{"compound": "Ru2NbTi", "space_group": "P4/mmm", "method": "PBEsol", "lowest optical phonon frequency at Γ (imaginary shown as negative) [cm-1]": 141.7}
{"compound": "NiCo", "space_group": "Imma", "method": "PBEsol", "DOS within ~0.4 eV of EF [states/eV per atom]": 1.187, "spin polarization near EF [%]": -67.83, "largest on-site spin moment [μB]": 1.634, "energy relative to the R-3m ordering [meV atom⁻¹]": -0.512, "observed": "NiCo (Fm-3m): ordered moment 1.8 μB (for Co, neutron diffraction)"}
{"compound": "zinc-blende ScN", "space_group": "F-43m", "method": "PBE", "VRH shear modulus G [GPa]": 45.06, "isotropic Young's modulus in the Voigt–Reuss–Hill (VRH) scheme [GPa]": 122.1, "energy relative to the rock-salt phase [meV atom⁻¹]": 303.3, "Hill-averaged Poisson ratio": 0.355, "polycrystalline longitudinal elastic wave velocity vl [km/s]": 7.752}
{"compound": "ordered Ta0.5Nb0.5P", "space_group": "Pc", "method": "PBEsol", "shortest bond length from P to its first coordination sphere [angstrom]": 2.510, "longest center-to-vertex distance in the P coordination polyhedron [angstrom]": 2.524}